HISS + one-dimensional multiphonon theory with HSE06 coupling gives a pair made of a Sc atom occupying a Si lattice site and a C self-interstitial in 4H-carborundum (on the quasi-cubic site of Si, net spin 0 μB at charge +1 and 1 μB at charge 0) (remark: a lower electronic state was found; such values missed their lab check badly, and real capture can be far faster) a direct multiphonon hole capture cross-section at 300 K, charge state 0 of 2.3e-18 cm².